DFT results

Q: What does PBE give for a sheet of HfTeSe (remark: doubtful: the cell and its end members may not have kept one structure)?
A: The alloy formation energy referenced to the corresponding HfSe₂ and HfTe₂ sheets is 8.376 meV atom⁻¹.

Task: estimate the PBE result for a nanosheet of ordered HfTe₀.₅Se₁.₅ (remark: doubtful: the cell and its end members may not have kept one structure).
Answer: alloy formation energy referenced to the corresponding HfSe₂ and HfTe₂ sheets 3.011 meV atom⁻¹